Computed values

According to DFT-r2SCAN, a (101)-oriented surface of tetragonal MoNi (P4/nmm, tetragonal) (no spin) has a surface energy of 2.76 J m⁻².

According to DFT-r2SCAN, a (0001)-oriented surface of hexagonal WRe$_{2}$Os$_{2}$C$_{2}$ (P6$_{3}$/mmc, hexagonal) has a surface energy of 2.98 J m⁻².

According to DFT-PBEsol, a (0001)-oriented surface of hexagonal TiNb$_{4}$Te$_{2}$S$_{6}$ (P6$_{3}$/mmc, hexagonal) (another cut) has a surface energy of 0.87 J m⁻².

At the DFT-r2SCAN level, a (101)-oriented surface of tetragonal WSi (P4/nmm, tetragonal) shows a surface energy of 2.71 J m⁻².